DFT results

[GGA-PBE] TbH3 in Fm-3m (remark: 4f moments left out): net spin moment = 0.0 Bohr magnetons per atom
[GGA-PBE] La2PbBr in R-3m: net spin moment = 0.0 Bohr magnetons per atom